Computed values

## deposition of solid Ru from gaseous RuO4 and N2H4 by RuO4 + 8 N2H4 → Ru + 8 NHNH + 4 H2 + 4 H2O, with all other species gaseous
rev-vdW-DF2 results
remark: this method missed its lab check, putting depositions too far uphill
electronic reaction energy: 4.39 eV
reaction free energy with each gas at 1 bar (200 °C): -1.83 eV
reaction free energy with each gas at 1 bar (300 °C): -2.82 eV
reaction free energy with each gas at 1 bar (400 °C): -3.80 eV

## clean silicon (100) surface with p(2×2) ordering of buckled dimers, reaction GeCl4 → GeCl3* + Cl*, 1.18 nm² supercell
optB88-vdW//r²SCAN+rVV10 results
remark: not checked against measurements
reaction energy (from the separated reactants to the adsorbed products): -3.28 eV

## amorphous TiO2 with 4.1 OH/nm², reaction MoO2Cl2 → MoO2Cl* + Cl*, 1.46 nm² supercell
r²SCAN+rVV10 results
remark: one patch of a glass that a learned potential made
Mo-O distance at the transition state (a bond that the reaction forms): 2.35 Å
Cl-Ti distance at the transition state (a bond that the reaction forms): 2.38 Å
Mo-Cl distance at the transition state (a bond that the reaction breaks): 2.79 Å
lower bound on the transition state's imaginary frequency: 23 cm-1

## Mn substituting for Cu at the (211) twin boundary in θ-CuAl2, substituting for Cu 3.1 Å from the boundary plane, one solute atom per 0.74 nm²
DFT-r2SCAN results
remark: not checked against measurements
segregation energy from a substitutional site in bulk CuAl2 (negative if bound): -0.13 eV

## Sr-doped polar orthorhombic HfO2 (Pca2₁) with Sr on 3.12% of cation sites and charge-compensating vacancies on 1.56% of O sites, (111) film with ε_xx = ε_yy = +2% in the film plane, one Hf31SrO63 SQS supercell, homogeneous reversal via space group Pbcm, O atoms traversing the cation planes
HSE06 on r²SCAN+rVV10 geometries results
remark: not checked against measurements
switching barrier: 192.6 meV per formula unit

## Pca2_1 ZrO2 (101) slab in vacuum (4 cation layers), P ∥ c, 3 H2O(ads) per face and 1 H⁺ transferred (+ face → − face) per 37 Å² cell
r²SCAN+rVV10 results
remark: the same calculation in HSE06 missed its lab check; sensitive to the arrangement of H; the k-mesh can miss a band edge
ionisation energy (from the bulk band edge, polarization's positive face): 5.56 eV
ionisation energy (from the bulk band edge, polarization's negative face): 5.91 eV

## O vacancy with added F near the amorphous SiO2/amorphous InGaZnO4 interface, 0.3 Å into the a-SiO2 from interface 1
HISS results
remark: one site in one model; a nearby site is lower; a lower state of another sort isn't counted; not checked against measurements
binding energy (positive if bound) relative to a free F atom (Fermi level at the VBM of amorphous InGaZnO4): 3.15 eV
binding energy (positive if bound) relative to a free F atom (Fermi level at mid-gap of amorphous InGaZnO4): 4.93 eV

## Zr-doped wurtzite Al0.75Sc0.25N with Zr on 6.25% of cation sites and charge-compensating vacancies on 2.08% of cation sites, (0001) epitaxial film, +2% biaxial strain, alloy modeled by one Al32Sc12Zr3N48 SQS
HSE06 on r²SCAN+rVV10 geometries results
remark: this method missed its lab check
calculated band gap (counting any defect levels): 3.5 eV

## SiH3(NMe2) adsorbed on hydroxylated wurtzite ZnO(10-10), with 3.0 terminal OH, 3.0 bridging OH and 3.0 H2O per nm², not dissociated, surface concentration 0.75E14 cm-2
HSE06-D3//r²SCAN+rVV10 results
remark: not checked against measurements; at best metastable, as a reacted form is lower in r2SCAN+rVV10
adsorption energy (negative if bound): -0.59 eV

## non-crystalline In–Ga–Zn oxide with [In]:[Ga]:[Zn] = 1:3:6, O atom (bonded to 1 In, 1 Ga and 2 Zn; to 1 In, 1 Ga and 1 Zn without the defect; 3.00 Å from the defect) at an O vacancy holding one H (charge -1; as H on metal; the missing O was bonded to 2 In, 1 Ga and 1 Zn; nearest metals In at 2.0 Å, Zn at 2.0 Å, Ga at 2.5 Å, In at 2.6 Å and Zn at 3.1 Å)
DFT-r2SCAN results
remark: not checked against measurements; a learned potential made the glass; the structure isn't a minimum in HSE06; metals trap two of the electrons, and in HSE06 such forms are almost never as stable as charge +1; includes a lasting rearrangement of the glass; without the cell's charged background, about 0.2 eV higher per unit of positive charge; with the core hole its sign may differ
initial-state O 1s binding-energy shift (relative to its element's mean in the defect-free film): -0.65 eV
initial-state O 1s binding-energy shift (relative to the same atom without the defect): 0.04 eV

## InAs (space group F-43m) doped with 5.6×10²⁰ cm⁻³ Si occupying 3.12% of the As sublattice, neutral dopants in a periodic supercell, lattice constants fixed at the undoped r2SCAN+rVV10 values, without SOC
TASK on r²SCAN geometries results
remark: not checked against measurements
number of free holes per dopant: 1

## O-vacancy defect in a-In-Ga-Zn-O of metal composition In:Ga:Zn = 5:1:6 (atomic), 162-atom supercell, sample 3, E_F at the CBM, referenced to ½O2
HISS results
remark: a learned potential made the glass; not checked against measurements
formation energy at the most stable site (charge +2): 2.61 eV
formation energy at the most stable site (charge 0): 2.83 eV

## Ti impurity at the bcc-Mo Σ13(510)[001] STGB, substitutional at a Mo site 1.6 Å from the GB plane, one solute per 0.76 nm²
DFT-r2SCAN results
remark: this method missed its lab check
segregation energy from a substitutional site in bulk Mo (negative if bound): 0.11 eV

## short-circuited metal-insulator-metal stack (metal: Mo(110), insulator: wurtzite Al0.67Sc0.33N(0001)), 8 cation planes thick, ordered alloy with zigzag chains of the rarer cation, bcc Mo strained to fit the film, abrupt single-domain model, with 2/3 N added for each outermost cation at its top interface, polarized toward the top interface
r²SCAN+rVV10 results
remark: not checked against measurements; includes any change in the interface's reconstruction
energy change from the stoichiometric interface (relative to N2 at 0 K, uncorrected): -2.04 eV per N added

## methylated amorphous SiO2 (a model of SiOCH), with 2.8 Si-CH3 and 1.4 OH per nm², reaction O-H* + RuCpEt(CO)2 → O-RuEt(CO)2* + CpH (RuCpEt(CO)2 = dicarbonyl(cyclopentadienyl)(ethyl)ruthenium), 1.45 nm² cell
ωB97M-V//r²SCAN+rVV10 results
remark: r2SCAN+rVV10 missed its lab check on barriers; one patch of a glass that a learned potential made; the slab may have a lower form
activation barrier (from the adsorbed state): 1.60 eV
transition-state energy (relative to the separated reactants): 0.83 eV

## Cl2 adsorbed on β-Si3N4(0001) with 6.0 NH2 and 6.0 NH per nm², coverage 0.67 per nm², intact
r²SCAN+rVV10 results
net Bader charge on the adsorbate: -0.35 e
vacuum level shift on adsorption: 0.76 eV

## amorphous Ga2O3, O atom (neighbours Ga at 1.79 Å (which has 4 O), Ga at 1.79 Å (4 O)), defect-free, quenched sample 2, 1 eV broadening, energy scale calibrated to ZnO's measured peak
r²SCAN with half a core hole results
remark: such values missed their lab check; a learned potential made the glass
onset of the O K-edge absorption (where the cross-section reaches 0.25 Mb): 532.14 eV
centroid of the O K-edge absorption (over 528 to 548 eV): 539.17 eV
peak energy of the O K-edge absorption (1st of 4 peaks): 534.3 eV
peak energy of the O K-edge absorption (2nd of 4 peaks): 536.2 eV
peak energy of the O K-edge absorption (3rd of 4 peaks): 540.9 eV
peak energy of the O K-edge absorption (4th of 4 peaks): 543.8 eV

## non-crystalline In–Ga–Zn oxide with [In]:[Ga]:[Zn] = 4:2:3, In atom (bonded to 5 O; to 6 O without the defect; 3.09 Å from the defect) at an O vacancy holding two H (charge 0; as two H on metals; the missing O was bonded to 2 In and 2 Ga; nearest metals Ga at 1.7 Å, Ga at 2.2 Å, In at 2.4 Å, In at 2.4 Å and Zn at 3.6 Å)
DFT-r2SCAN results
remark: such values missed their lab check, which had only other elements; a learned potential made the glass
quadrupole coupling C_Q of ¹¹⁵In: -184 MHz
field-gradient asymmetry η: 0.62

## gaseous BHI, name: hydridoiodoboron
ωB97M-V//ωB97X-D3(BJ) results
remark: not checked against measurements
vertical ionization energy: 8.19 eV
adiabatic electron affinity: 1.23 eV
anion vertical detachment energy: 1.95 eV

## InP:Sn (F-43m, [Sn] = 1.2×10²¹ cm⁻³, 6.25% of the In sublattice), ordered neutral dopants, lattice constants fixed at pristine r2SCAN+rVV10 values
DFT-r2SCAN results
remark: not checked against measurements; rough, as the carriers share unlike valleys
mean linear lattice strain if the cell were freed: 0.331 %
linear lattice strain per dopant density: 2.70 Å³
calculated change in the band gap from the dopants' lattice strain alone: -0.058 eV

## indium(III) phosphide, P vacancy neighboring the In vacancy, global-minimum configuration found for each charge state
DD-r²SCAN results
lowest principal value of the elastic dipole (positive if it expands the crystal) (charge -2, Fermi level at the valence band top): -18.9 eV
middle principal value of the elastic dipole (positive if it expands the crystal) (charge -2, Fermi level at the valence band top): -11.2 eV
highest principal value of the elastic dipole (positive if it expands the crystal) (charge -2, Fermi level at the valence band top): -10.7 eV

## amorphous InGaZnO4 (a-InGaZnO4), O atom (bonded to 1 In, 1 Ga and 2 Zn at 1.88 to 2.23 Å), quenched sample no. 3, free of defects
r²SCAN with semicore states results
remark: such values missed their lab check; a learned potential made the glass
quadrupole coupling C_Q of ¹⁷O: -2.96 MHz

## Co(acac)3/SiH4 thermal ALD process for CoSi2 on Si-terminated CoSi2(111), doses: 10 Pa for 2 s then 100 Pa for 10 s, with 5 s purges, acac: acetylacetonate
a mean-field microkinetic model on rev-vdW-DF2 (worse than guessing on published processes) results
remark: this model missed its lab check; growth from the precursor alone may be false; the model has no sink for the precursor's carbon, so any that stays limits growth; no growth of CoSi2, with solid SiC favoured; that may be false, as this functional puts deposition too far uphill; not yet steady
net Co growth per cycle (300 °C): 0.00 atoms/nm²
net Si growth per cycle (300 °C): 0.00 atoms/nm²

## bare NiAl(110), Ta atom (bonded to 5 Cl, and to Ni of the surface) of intact adsorbed TaCl5, coverage 1.08 per nm²
PBEsol ΔSCF on r²SCAN+rVV10 geometries results
remark: not checked against measurements; less sure for a transition metal in a compound
core-level Ta 4f7/2 binding-energy shift (relative to Ta bonded to 5 Cl in gaseous TaCl5, after adding the adsorbate-free surface's work function): -4.16 eV

## the gas-phase dissociation RhOCl2 → RhOCl + Cl
CCSD(T)//ωB97X-D3(BJ) results
remark: not checked against measurements; some of this molecule's thresholds have a large triples correction
bond dissociation energy at 0 K: 2.88 eV

## gaseous WF5(NCO), name: pentafluoro(isocyanato)tungsten
ωB97X-D3(BJ) results
W-F distance (center to ligand): 1.841 Å
W-N distance: 1.923 Å
smallest F-W-F angle: 89 degrees
largest F-W-F angle: 178 degrees
smallest F-W-N angle: 91 degrees
largest F-W-N angle: 180 degrees

## isolated slab with 6 metal-atom layers built from bulk P21/c HfO2 in the (001) orientation, 2 O per face in a 26 Å² surface unit cell, each replaced with 2 F
HSE06 on r²SCAN+rVV10 geometries results
remark: not checked against measurements
surface energy (mean of both faces, relative to the crystal and free HF and H2O at 0 K): -1.0 J/m2
energy relative to the bulk monoclinic (P21/c) phase and free HF and H2O at 0 K: -264.2 meV per cation
energy change from the bare film (per O replaced by 2 F, taking up HF and giving off H2O, negative if favorable): -2.119 eV
magnitude of the difference between its faces' vacuum levels: 0.00 eV
change in ionisation energy from the bare film (from the bulk band edge, mean of both faces): 1.84 eV

## bare Si0.5Ge0.5(100), with buckled dimers (p(2×2)), one impact of a neutral 25 eV Ar atom, incident along the normal, on a line that passes 0.68 Å from Ge 4.4 Å below the top and 1.25 Å from Si 5.8 Å below the top, slab at 0 K, at the moment of the greatest force on the projectile
r²SCAN+rVV10 on r²SCAN geometries results
remark: not checked against measurements; one trajectory, not a mean
potential energy (relative to the slab at rest and the projectile far away): 17.31 eV

## bare W(100), one impact of a neutral 15 eV He atom, incident along the normal, on a line that passes 1.18 Å from W at the top and 1.37 Å from W 1.5 Å below the top, slab at 0 K, depths below the host's highest atom, negative above it
r²SCAN molecular dynamics results
remark: one trajectory, not a mean
gain in potential energy (at 16.3 fs): 5.42 eV
gain in potential energy (at 19.5 fs): 7.52 eV
gain in potential energy (at 29 fs): 10.98 eV
gain in potential energy (at 53.7 fs): 11.72 eV
gain in potential energy (at 118.7 fs): 11.62 eV
gain in potential energy (at 177.1 fs): 9.76 eV

## gas-phase dissociative ionization e⁻ + HfCl(NMe2)2 → Hf(NMe2)2 + Cl⁺ + 2 e⁻
r²SCAN-D4//ωB97X-D3(BJ) results
remark: not checked against measurements
thermochemical threshold energy at 0 K: 18.63 eV

## the reaction cyclo[C(CH3)(SiI3)CHCHCHCH]* → cyclo[C(CH3)(SiI2)CHCHCHCH]* + I* on Si-terminated PtSi(011) (axes b < a < c)
harmonic transition-state theory on optB88-vdW//rev-vdW-DF2 results
remark: the same calculation in rev-vdW-DF2 missed its lab check on barriers
log10 of the forward rate constant in s⁻¹ (200 °C): 8.1
log10 of the forward rate constant in s⁻¹ (300 °C): 9.0
log10 of the forward rate constant in s⁻¹ (400 °C): 9.7
log10 of the backward rate constant in s⁻¹ (300 °C, per site at unit coverages): -6.0
log10 of the reaction probability per collision from the gas (300 °C): 0.0

## amorphous indium zinc oxide with an atomic In:Zn ratio of 1:5, O atom (bonded to 1 In and 3 Zn; 3.23 Å from the defect) at an O vacancy (charge +2; the missing O was bonded to 4 Zn; nearest metals Zn at 1.9 Å, Zn at 2.0 Å, Zn at 2.1 Å, Zn at 2.5 Å and Zn at 2.9 Å)
DFT-r2SCAN results
remark: such values missed their lab check; a learned potential made the glass
quadrupole coupling C_Q of ¹⁷O: 1.00 MHz
field-gradient asymmetry η: 0.83